Within PET-MAD-S 1.6+D3(BJ) (machine-learned potential), rhombohedral LaH$_2$Br (space group #166) (remark: without LO-TO splitting) is found to have a highest optical phonon frequency at Γ of 1088 cm⁻¹.

trigonal indium(I) selenide (In$_2$Se) (space group #164) (-1.5% biaxial (11-20) strain at constant perpendicular cell length) was studied in LDA (remark: without LO-TO splitting), where its highest optical phonon frequency at Γ equals 144 cm⁻¹.